DFT results

low-density a-InGaZnO<sub>4</sub> (ρ = 5.24 g/cm³), Zn atom (with a share of the trapped electrons; neighbours O at 1.92, 1.93 and 2.37 Å; nearest metal Ga at 2.41 Å; 1.9 Å from the defect) at an O vacancy (charge 0; the missing O was bonded to 2 Ga and 1 Zn; nearest metals Ga at 1.7 Å, Ga at 1.8 Å, Zn at 1.9 Å, Zn at 2.9 Å and Zn at 3.6 Å) | HSE06 ΔSCF on r2SCAN geometries (remark: not checked against measurements; a learned potential made the glass) | Zn 2p chemical shift in binding energy, referenced to the average of all Zn sites in the defect-free film: -0.28 eV
amorphous In-Ga-Zn oxide (In:Ga:Zn = 1:3:2), Zn atom (neighbours O at 1.94, 1.95, 1.95 and 2.06 Å; nearest metal Ga at 3.10 Å; 2.58 Å from the defect) at interstitial H (charge +1; as a hydroxyl; nearest metals Zn at 2.5 Å, In at 2.5 Å, Ga at 2.5 Å, Zn at 2.6 Å and In at 2.7 Å) | HSE06 ΔSCF on r2SCAN geometries (remark: not checked against measurements; a learned potential made the glass; without the cell's charged background, about 0.2 eV higher per unit of positive charge) | Zn 2p chemical shift in binding energy, referenced to the average of all Zn sites in the defect-free film: 0.22 eV
a-InGaZnO (In:Ga:Zn = 1:1:4), Zn atom (with a share of the trapped electrons; neighbours O at 1.98, 2.03 and 2.03 Å; nearest metal Zn at 2.52 Å; 1.76 Å from the defect) at an O vacancy (charge 0; the missing O was bonded to 4 Zn; nearest metals Zn at 1.5 Å, Zn at 1.8 Å, Zn at 1.9 Å, Zn at 3.2 Å and Zn at 3.3 Å) | HSE06 ΔSCF on r2SCAN geometries (remark: not checked against measurements; a learned potential made the glass) | Zn 2p chemical shift in binding energy, referenced to the average of all Zn sites in the defect-free film: -0.09 eV
amorphous Ga-Zn-O with Ga:Zn = 5:1, Zn atom (neighbours O at 1.86, 1.94 and 1.95 Å; nearest metal Ga at 3.13 Å; 2.93 Å from the defect) at interstitial H (charge +1; as a hydroxyl; nearest metals Ga at 2.5 Å, Ga at 2.5 Å, Zn at 2.6 Å, Zn at 2.9 Å and Ga at 3.1 Å) | r2SCAN ΔSCF (remark: not checked against measurements; a learned potential made the glass; without the cell's charged background, about 0.2 eV higher per unit of positive charge) | Zn 2p chemical shift in binding energy, referenced to the average of all Zn sites in the defect-free film: 0.97 eV
a-InGaZnO (In:Ga:Zn = 5:1:6), Zn atom (with a share of the trapped electrons; neighbours O at 1.94, 1.96 and 2.03 Å; nearest metal In at 2.64 Å; 2.23 Å from the defect) at an O vacancy (charge 0; the missing O was bonded to 2 In and 2 Zn; nearest metals In at 1.4 Å, Zn at 2.2 Å, Zn at 2.6 Å, Zn at 2.6 Å and In at 2.7 Å) | LAK ΔSCF on r2SCAN geometries (remark: not checked against measurements; a learned potential made the glass) | Zn 2p chemical shift in binding energy, referenced to the average of all Zn sites in the defect-free film: 0.07 eV
a-InGaZnO (In:Ga:Zn = 5:1:3), Zn atom (neighbours O at 1.92, 1.95 and 1.99 Å; H at 1.71 Å; nearest metal In at 3.21 Å; 1.71 Å from the defect) at interstitial H (charge -1; as H on metal; nearest metals Zn at 1.7 Å, In at 1.9 Å, In at 2.9 Å, Zn at 3.1 Å and In at 3.5 Å) | LAK ΔSCF on r2SCAN geometries (remark: not checked against measurements; a learned potential made the glass; usually not the lowest form at this charge; includes a lasting rearrangement of the glass; without the cell's charged background, about 0.2 eV higher per unit of positive charge) | Zn 2p chemical shift in binding energy, referenced to the average of all Zn sites in the defect-free film: -0.16 eV
zincite (zinc oxide), N substitutional on O neighboring an O-site vacancy (NO–VO), charge +1, atom: Zn with 1 N at 1.86 Å and 2 O at 1.93 Å, 1.9 Å from the defect | r2SCAN ΔSCF (remark: such values missed their lab check, which had only other elements) | Zn 2p core-level shift relative to the perfect crystal: 0.58 eV | initial-state Zn 2p binding-energy shift with respect to the pristine crystal: 1.14 eV | ΔE<sub>B</sub>(Zn 2p) due to final-state effects (vs. the pristine host): -0.56 eV
a-SiO<sub>2</sub>-coated a-InGaZnO<sub>4</sub> (model structure 2), Zn atom (bonded to 4 O at 1.87 to 2.27 Å; 0.8 Å into the amorphous InGaZnO4 from the interface) in a stack | r2SCAN ΔSCF on HSE06 geometries (remark: atoms' shifts narrowly missed their lab check; one small model of the interface) | Zn 2p core-level shift with respect to the mean binding energy in the a-InGaZnO<sub>4</sub> interior: 0.44 eV
amorphous Ga-Zn oxide (Ga:Zn = 1:1), Zn atom (neighbours O at 1.89, 1.95, 1.95 and 2.11 Å; nearest metal Zn at 2.81 Å; 2.24 Å from the defect) at an O vacancy (charge +2; the missing O was bonded to 1 Ga and 3 Zn; nearest metals Ga at 2.1 Å, Zn at 2.2 Å, Zn at 2.2 Å, Zn at 2.2 Å and Ga at 3.0 Å) | r2SCAN ΔSCF (remark: not checked against measurements; a learned potential made the glass; includes a lasting rearrangement of the glass; without the cell's charged background, about 0.2 eV higher per unit of positive charge) | Zn 2p chemical shift in binding energy, referenced to the average of all Zn sites in the defect-free film: 0.08 eV
amorphous Ga-Zn-O with Ga:Zn = 1:5, Zn atom (with a share of the trapped electrons; neighbours O at 1.96 and 2.07 Å; nearest metal Zn at 2.41 Å; 3.46 Å from the defect) at interstitial H (charge -1; as a hydroxyl; nearest metals Zn at 2.5 Å, Zn at 2.5 Å, Zn at 2.6 Å, Zn at 2.6 Å and Zn at 3.1 Å) | LAK ΔSCF on r2SCAN geometries (remark: not checked against measurements; a learned potential made the glass; metals trap two of the electrons, and in HSE06 such forms are almost never as stable as charge +1; includes a lasting rearrangement of the glass; without the cell's charged background, about 0.2 eV higher per unit of positive charge) | Zn 2p chemical shift in binding energy, referenced to the average of all Zn sites in the defect-free film: 0.23 eV
a-InGaZnO (In:Ga:Zn = 2:1:2), Zn atom (with a share of the trapped electrons; neighbours O at 2.01, 2.14 and 2.16 Å; nearest metal In at 2.66 Å; 2.72 Å from the defect) at interstitial H (charge -1; as a hydroxyl; nearest metals Zn at 2.5 Å, In at 2.6 Å, Ga at 2.6 Å, Zn at 2.6 Å and Zn at 2.7 Å) | HSE06 ΔSCF on r2SCAN geometries (remark: not checked against measurements; a learned potential made the glass; it may ionize in a larger cell; metals trap two of the electrons, and in HSE06 such forms are almost never as stable as charge +1; without the cell's charged background, about 0.2 eV higher per unit of positive charge) | Zn 2p chemical shift in binding energy, referenced to the average of all Zn sites in the defect-free film: 0.17 eV
amorphous In-Zn oxide (In:Zn = 1:1), Zn atom (with a share of the trapped electrons; neighbours O at 1.90, 1.94 and 1.97 Å; nearest metal Zn at 3.04 Å; 2.55 Å from the defect) at an O vacancy (charge 0; the missing O was bonded to 3 In and 1 Zn; nearest metals In at 2.0 Å, In at 2.4 Å, Zn at 2.6 Å, In at 2.8 Å and Zn at 3.4 Å) | r2SCAN ΔSCF (remark: not checked against measurements; a learned potential made the glass) | Zn 2p chemical shift in binding energy, referenced to the average of all Zn sites in the defect-free film: 0.46 eV